First-principles data

Within DD-PBE0 on HSE06 geometries, the S–Cu complex (S_O–Cu_i) in monoclinic hafnium oxide [P2_1/c] (charge +2, spin 1/2, on the O site with 3 Hf at a mean 2.08 Å, about C1 symmetry, nucleus: Cu with 3 O at 1.91 to 1.95 Å, 1 S at 2.25 Å and 2 Hf at 2.60 to 2.61 Å, part of the defect and with the most spin) is found to have a net spin on the atom (in its Voronoi cell) of 0.549 electrons.

Within r2SCAN meta-GGA, a Ga atom (bonded to 5 O; to 4 O without the defect; 2.53 Å from the defect) at interstitial H (charge -1; as a hydroxyl; nearest metals Ga at 2.3 Å, Ga at 2.5 Å, Ga at 2.5 Å, Ga at 2.6 Å and Ga at 2.7 Å) in a-In–Ga–Zn–O with cation ratio In:Ga:Zn = 1:4:1 (remark: not checked against measurements; a learned potential made the glass; it may ionize in a larger cell; metals trap two of the electrons, and in HSE06 such forms are almost never as stable as charge +1; without the cell's charged background, about 0.2 eV higher per unit of positive charge; with the core hole its sign may differ) is found to have an initial-state Ga 1s binding-energy shift (relative to its element's mean in the defect-free film) of 0.42 eV and an initial-state Ga 1s binding-energy shift (relative to the same atom without the defect) of 0.43 eV.

Within r²SCAN+rVV10 on rescaled rev-vdW-DF2 geometries, the Ga_Ni defect at a site 3.4 Å under the (100) surface of ferromagnetically ordered Ni (remark: the same calculation in rev-vdW-DF2 missed its lab check on pure metals) is found to have a substitution energy (Ga taken from gaseous GaH3 minus 3/2 H2, Ni returned to ferromagnetic solid Ni) of -2.50 eV and a segregation energy (from the like site 5.2 Å deep, negative if this site is favored) of 0.04 eV.

Within rev-vdW-DF2, the reaction SiCl* + H* → HCl* + Si* on Ni-terminated δ-Ni2Si(100) (axes b < a < c) precovered with 15.3 Si per nm² (supercell area of 1.05 nm²) (remark: the barrier may be too high, as the path starts above the reactants' lowest state) is found to have a Si-Cl distance in the transition state (breaking bond) of 2.62 Å, a Cl-H distance in the transition state (forming bond) of 1.51 Å, a magnitude of the transition state's imaginary frequency (rigid slab) of 381 cm-1, a net Bader charge on the adsorbate in the transition state of 0.06 e and a zero-point correction to the forward barrier of -0.12 eV.

Within r2SCAN meta-GGA, In_P point defect near the interface of a coherent In0.5Ga0.5As epilayer on InP(001) (5.2 Å deep in InP, measured from interface 1, 4-fold coordinated by In) (remark: one site in one model; one charge is only metastable; the same calculation in HSE06 missed its lab check) is found to have a transition level above valence band of In0.5Ga0.5As (+1/0) of -0.04 eV, a transition level above valence band of In0.5Ga0.5As (0/-1) of 0.27 eV and a transition level above valence band of In0.5Ga0.5As (-1/-2) of 0.69 eV.

CHCHCHC(ads) → CHCHCC(ads) + H(ads) on Al/Cu-terminated η2-CuAl(001) in the b < c < a axis setting was studied in harmonic transition-state theory on optB88-vdW//rev-vdW-DF2 (remark: the same calculation in rev-vdW-DF2 missed its lab check on barriers), where its log10 of the forward rate constant in s⁻¹ (200 °C) equals -4.8, its log10 of the forward rate constant in s⁻¹ (300 °C) equals -1.8, its log10 of the forward rate constant in s⁻¹ (400 °C) equals 0.4 and its log10 of the backward rate constant in s⁻¹ (300 °C, per site at unit coverages) equals 1.4.

The C–Cl complex (C_Si–Cl_i) in c-silicon (spin magnetic moments of 1 and 0 μB in charge states 0 and -1, respectively, metastable in charge state 0) was studied in r2SCAN meta-GGA (remark: it has rearranged away from the named sites; such values missed their lab check), where its emission width at 0 K (hole capture at charge -1) equals 0.11 eV.

An O atom (neighbours Ga at 1.86 Å (which has 4 O), Zn at 2.00 Å (4 O), Zn at 2.01 Å (4 O), Zn at 2.15 Å (4 O)) in amorphous gallium zinc oxide with an atomic Ga:Zn ratio of 2:1 (defect-free, quenched sample 8, rearranged to a lower-energy structure, broadened by 1 eV, energy axis aligned to the experimental ZnO peak) was studied in LAK with a full core hole on r²SCAN geometries (remark: such values missed their lab check; a learned potential made the glass), where its onset of the O K-edge absorption (where the cross-section reaches 0.25 Mb) equals 532.72 eV, its centroid of the O K-edge absorption (over 528 to 548 eV) equals 538.43 eV and its peak energy of the O K-edge absorption (the only peak) equals 537.1 eV.

O interstitial near SiO2 on both polar faces of Al0.25Ga0.75N (0.3 Å into the amorphous SiO2 from interface 2, the N face, (000-1), of Al0.25Ga0.75N against SiO2, bonded to 1 Ga + 1 O + 1 Si at charge +2, bonded to 1 Ga + 1 Si at charge -2) was studied in HSE06 hybrid DFT (remark: one site in one model; a metastable level; the defect moves or rebonds away from this site; its depth differs with its charge; this method missed its lab check; includes rebonding), where its mass-weighted displacement ΔQ between the charge states (0/-1) equals 17.2 amu^½ Å.

Within HSE06 hybrid DFT, a •N≡Si2Ga dangling bond with an added H, near the interface of Si3N4 on polar-face Al0.25Ga0.75N (1.4 Å into a-Si3N4 from interface 1, where Si3N4 meets the metal-polar (0001) face of Al0.25Ga0.75N) (remark: one site in one model; a lower structure may be missing; not checked against measurements) is found to have a binding energy (positive if bound) relative to a free H atom (Fermi level at mid-gap of Al0.25Ga0.75N) of 3.74 eV and a binding energy (positive if bound) relative to a free H atom (Fermi level at the CBM of Al0.25Ga0.75N) of 1.88 eV.

(111) cleavage through a layer of substitutional In on Cu sites in copper [Fm-3m] (1 In per primitive in-plane unit cell (planar density 18.09 × 10¹⁴ cm⁻²), electrically neutral cell, fracture plane between layers originally 2.06 Å apart) was studied in PBEsol on rescaled r²SCAN geometries (remark: not checked against measurements), where its relaxed work of separation (both faces together) equals 1.383 J/m².

Within GGA-PBEsol, ZrO2:(Al,H) in the polar Pca2₁ phase, 3.12% cation-site Al and 1.56% anion-site H (stress-free, Zr31AlO63H SQS supercell, one configuration) (remark: not checked against measurements) is found to have a mean optical permittivity of 5.49.

Within r2SCAN meta-GGA, trinickel silicide [Pm-3m] (ordered fcc (L1_2), tensile axis ∥ [110], σ_ij = 0 except for the axial component) (remark: this method missed its lab check; in r2SCAN an instability sets in before the peak) is found to have an ideal tensile strength (first peak of the true stress) of 15.5 GPa and a ratio of the ideal strength to the Young's modulus of 0.048.

Within HSE06 hybrid DFT, Tc incorporated on the Sn sublattice (Tc_Sn) in rutile tin dioxide (charge 0, spin 3/2, about D2h symmetry) is found to have a net spin on all the O atoms of 0.50 electrons, a net spin on all the Sn atoms of 0.05 electrons and a net spin on all the Tc atoms of 2.45 electrons.

AlMe2(OiPr) adsorbed on bare β-Ga2O3(010) (molecular adsorbate, areal density 0.73 nm⁻²) was studied in r²SCAN+rVV10 (remark: the surface is metastable, as it has a lower form; at best metastable, as a reacted form is lower in r2SCAN+rVV10), where its net Bader charge on the adsorbate equals 0.45 e and its vacuum level shift on adsorption equals -0.71 eV.

a Si dangling bond (backed by three Si) near the interface of HfSiO4 on Si(001) (0.6 Å into the Si from interface 1, the upper (001) face of Si against HfSiO4, total charge 0, reaction: Si-H + H′2 → Si-H′ + HH′) was studied in r²SCAN+rVV10 + transition-state theory with a kT/h prefactor (remark: one path at one site in one model; the same calculation in HSE06 missed its lab check), where its log10 of the zero-point-corrected forward rate per second (at 125 °C) equals -7.4, its log10 of the zero-point-corrected forward rate per second (at 400 °C) equals 1.1, its log10 of the zero-point-corrected reverse rate per second (at 125 °C) equals -7.4 and its log10 of the zero-point-corrected reverse rate per second (at 400 °C) equals 1.2.